1. amorphous ternary oxide containing indium and zinc in a mole ratio of 1 to 3, hydroxyl's O at interstitial H (charge +1): r2SCAN with a full core hole (remark: such values missed their lab check; a learned potential made the glass; some sites include a lasting rearrangement of the glass) shift of the intensity-weighted mean energy of the oxygen K-edge absorption from the same atom's defect-free value, averaged across 31 sites 0.95 eV, O K-edge XAS center-of-mass shift relative to the same atom with no defect (bottom of the range over 31 sites) 0.44 eV, defect-induced shift of the O K-edge XAS centroid for the same atom (highest of 31 sites) 1.37 eV, SD (1σ) of the shift in O K-edge XANES centroid energy over 31 sites 0.25 eV, average shift in the center of gravity of the O K-edge absorption relative to the same atom without the defect (6 sites with 2 In and 1 Zn nearest neighbors) 1.10 eV, average shift in the center of gravity of the O K-edge absorption relative to the same atom without the defect (4 sites with 1 In and 1 Zn nearest neighbors) 1.03 eV